Computed values

At the r²SCAN level, the (001) surface of HfZr2Ge [P42/n] shows a work function of 4.10 eV. At the r²SCAN level, the (11-20) surface of hexagonal Laves phase Mn2Co3Ge [P63/mmc] shows a work function of 3.74 eV. At the r²SCAN level, Zr2Sc3KS6(01-14) surface [P-3m1] shows a work function of 2.78 eV. At the r²SCAN level, Co2SiP(101) surface [P2_1/m] (spin-paired calculation) shows a work function of 5.31 eV. According to r2SCAN+rVV10, the (211) surface of Nb3Al2C [P4132] has a work function of 3.85 eV. According to r²SCAN, MoPt2-type Pt2W(001) surface has a work function of 5.52 eV. At the r²SCAN level, NbRuO4(110) surface [P2_1/c] shows a work function of 5.18 eV. According to r²SCAN, Pt2Pd5Fe2(13-1) surface [C2/m] has a work function of 5.05 eV. According to r²SCAN, Sr2Ba2As3(100) surface [I2_13] has a work function of 2.28 eV. According to r²SCAN, Ru2Sm3Ge4(20-1) surface [C2/m] has a work function of 3.00 eV. At the r²SCAN level, GaTaSi(101) surface [Cmcm] shows a work function of 4.35 eV. According to r²SCAN, the (010) surface of KNb2O4 [Pmmn] has a work function of 0.53 eV. At the r²SCAN level, Ga2PdLa6(10-10) surface [P-62m] shows a work function of 2.49 eV. According to r²SCAN, Al3CuSc2(01-12) surface [R-3m] has a work function of 3.83 eV. At the r²SCAN level, ZnAu6Ag3(20-1) surface [P2_1/m] shows a work function of 4.61 eV. According to r²SCAN, the (100) surface of AcNi2As2 [Pnma] (no spin) has a work function of 4.36 eV.